Computed values

compound  case  method  remark  built-in voltage Vbi (top minus bottom electron barrier, D = 0) [V]
(111)-oriented polar orthorhombic Hf₀.₅Zr₀.₅O₂ (space group Pca2_1) between short-circuited (0001)-oriented ruthenium electrodes  6 cation planes thick, ordered alloy, hcp Ru strained to fit the film, abrupt single-domain model, polarization counted from cubic fluorite, with 1/2 O removed and 1/2 N added for each outermost cation at its top interface  PBEsol on r²SCAN+rVV10 geometries  not checked against measurements; such voltages were far off in lab checks, mostly with the wrong sign  -0.21
a shorted capacitor of polar (Pca21) Hf0.5Zr0.5O2 (001) between Mo(110) electrodes  8 cation planes thick, ordered alloy, bcc Mo strained to fit the film, abrupt single-domain model, polarization counted from cubic fluorite, with 1/2 N added for each outermost cation at its top interface  TASK on r²SCAN+rVV10 geometries  not checked against measurements; such voltages were far off in lab checks, mostly with the wrong sign  -0.02